Simulation summary

Q: What does r2SCAN shifted to the HSE06 gap give for CdGaBO4 in I-4, tetragonal?
A: The refractive index at 589 nm (across c) is 1.80 and the refractive index at 589 nm (along c) is 1.78.

Task: estimate the r2SCAN+U+rVV10 shifted to the HSE06 gap result for PbVI4 in C2/m.
Answer: refractive index at 589 nm (at 42° from a) 2.37, refractive index at 589 nm (along b) 2.47 and refractive index at 589 nm (at 11° from c) 2.56

Q: What does r2SCAN+U+rVV10 shifted to the HSE06 gap give for ZnCo2Cl6 in C2/c, monoclinic?
A: The refractive index at 589 nm (at 45° from c) is 1.77, the refractive index at 589 nm (along b) is 1.80 and the refractive index at 589 nm (at 18° from a) is 1.81.

Task: estimate the r2SCAN+rVV10 shifted to the HSE06 gap result for defect chalcopyrite ZnGa2Te4 in I-4, tetragonal.
Answer: refractive index at 589 nm (across c) 3.49 and refractive index at 589 nm (along c) 3.53

Task: estimate the r2SCAN+rVV10 shifted to the HSE06 gap result for C5H6N2O5 in P-1, triclinic.
Answer: refractive index at 589 nm (at 27° from b) 1.47, refractive index at 589 nm (at 31° from a) 1.81 and refractive index at 589 nm (at 39° from c) 2.08

Q: What does r2SCAN+rVV10 shifted to the HSE06 gap give for Ca6P3N in R-3, rhombohedral?
A: The refractive index at 589 nm (across c) is 2.87 and the refractive index at 589 nm (along c) is 2.85.

Q: What does r2SCAN+rVV10 shifted to the HSE06 gap give for KTl2TbBr6 in R3?
A: The refractive index at 589 nm (across c) is 1.96 and the refractive index at 589 nm (along c) is 1.92.

Q: What does r2SCAN shifted to the HSE06 gap give for FeGa2S4 in I-42m, tetragonal?
A: The refractive index at 589 nm (across c) is 2.34 and the refractive index at 589 nm (along c) is 2.40.